formula, space group, case, method, remark, energy of formation [eV]
NiCo2S4, I41/amd, "neutral Co vacancy, 28-atom cell, from the pure elements", MACE-MPA-0 (machine-learned potential), -, 2.55
cubic ordered Hf0.75Zr0.25N, Pm-3m, "neutral Hf vacancy (VHf), pure-element reservoirs, 32-atom supercell", PBEsol, doubtful, 2.64
monoclinic Ge2SeSnTe2, Cm, "neutral Te-on-Ge antisite defect (TeGe) (site 2 of 2), pure-element reservoirs, 24-atom supercell", PBEsol, -, 1.11
monoclinic AlAs2In2P, Cm, "neutral P vacancy (VP), pure-element reservoirs, 30-atom supercell", LAK, doubtful: it includes the strain energy of another functional's geometry, 3.43
tetragonal CuGa3La, I4mm, "neutral Ga-on-Cu antisite defect (GaCu), pure-element reservoirs, 25-atom supercell", PBEsol, -, 0.01
monoclinic BiSb3Se3Te3, Pm, "neutral Te vacancy (VTe) (next to 1 Bi and 2 Sb), pure-element reservoirs, 40-atom supercell", revPBE+D3(BJ), doubtful: it includes the strain energy of another functional's geometry, 1.91
SnSb2Te4, R-3m, "neutral Te vacancy (3-fold site), 28-atom cell, from the pure elements", rev-vdW-DF2, -, 1.65
rutile-type Br2Ca, P42/mnm, "neutral Ca vacancy (VCa), bromine-rich, 24 atoms/cell", MACE-MPA-0 (machine-learned potential), -, 1.00
Cd5HgS6, Cm, "neutral Cd vacancy (site 1 of 5), 24-atom cell, from the pure elements", LDA, doubtful: it includes the strain energy of another functional's geometry, 3.91
trigonal Hf2N6Nb3Ti, P3m1, "neutral Ti vacancy (VTi), pure-element reservoirs, 48-atom supercell", SevenNet-l3i5 (machine-learned potential), -, 3.64
orthorhombic O5Ta2, Cmmm, "neutral O vacancy (VO) (site 3 of 3), oxygen-rich, 28 atoms/cell", PBEsol, -, 6.54
monoclinic ordered Ga0.4Al0.6P0.2Sb0.8, Cm, "neutral Sb vacancy (VSb) (next to 1 Al and 3 Ga), pure-element reservoirs, 30-atom supercell", PET-OMat-S (machine-learned potential), -, 2.55
rhombohedral H4HfV, R-3m, "neutral H vacancy (Vac_{H}) (10-fold site), pure-element reservoirs, 24-atom supercell", LDA, doubtful: it includes the strain energy of another functional's geometry, 1.11
tetragonal As2BaOTi2, P4/mmm, "neutral As-on-Ti antisite defect (AsTi), pure-element reservoirs, 24-atom supercell", SevenNet-0 (machine-learned potential), -, 3.21
trigonal GaN3ScY, P3m1, "neutral N self-interstitial (N_{i}), pure-element reservoirs, 24-atom supercell", PET-OMat-S (machine-learned potential), -, 2.82
trigonal ordered Cd0.5Zn0.5O, P3m1, "neutral Cd vacancy (VCd) (site 2 of 3), pure-element reservoirs, 36-atom supercell", PBEsol, -, 4.56
wurtzite AsGa, -, "neutral Ga vacancy (VGa), arsenic-rich, 36 atoms/cell", PBEsol, -, 2.51
tetragonal PbSe2Sn, P4/nmm, "neutral H interstitial (H_{i}), pure-element reservoirs, 32-atom supercell", PBE, doubtful, 1.17
LaYO3, R32, "neutral La-on-Y antisite, 40-atom cell, from the pure elements", SevenNet-l3i5 (machine-learned potential), -, 0.24
hexagonal InNTiZr, P-6m2, "neutral In vacancy (VIn) (next to 6 In and 6 Ti), pure-element reservoirs, 32-atom supercell", PBEsol, doubtful: it includes the strain energy of another functional's geometry, 2.59
rhombohedral BBrN2Sr2, R-3m, "neutral N vacancy (VN), pure-element reservoirs, 24-atom supercell", PBEsol, -, 4.07
GeSiC2, P3m1, "neutral Si-on-Ge antisite (site 1 of 2), under -1% of biaxial strain in the (0001) plane, 32-atom cell, from the pure elements", r2SCAN, doubtful: it includes the strain energy of another functional's geometry, -1.56
rhombohedral LuO6ScY2, R3, "neutral Sc-on-Y antisite defect (ScY) (site 1 of 2), pure-element reservoirs, 30-atom supercell", PBE, doubtful: it includes the strain energy of another functional's geometry, 0.16
orthorhombic B2NbSc, Pmn21, "neutral Nb vacancy (VNb), pure-element reservoirs, 32-atom supercell", PET-MAD-S 1.6 (machine-learned potential), -, 4.65